Within DD-RSH-CAM, Si on Ga's site in InGa7N8 (Cm) (site 4b at 0.25 0.25 0.5) is found to have an E(+/0) - E_VBM of 3.04 eV and a donor ionization energy (+/0) of 0.02 eV. I at the Te position in CsAg5Te3 (P4_2/mnm) (site 4f at 0.4 0.4 0) was studied in HSE06, where its E(+/0) - E_VBM equals 0.51 eV and its donor ionization energy (+/0) equals 0.01 eV. Within HSE06, a P-on-Si antisite in chalcopyrite-type ZnSiP2 is found to have an E(+/0) - E_VBM of 1.82 eV and a donor ionization energy (+/0) of 0.17 eV. Within r²SCAN with HSE06 band edges, N at the S position in KSnPS4 (P2_1/c) (site 4e at 0.13 0.08 0.93) is found to have an acceptor ionization energy (0/-) of 0.84 eV and an E_CBM - E(0/-) of 1.72 eV.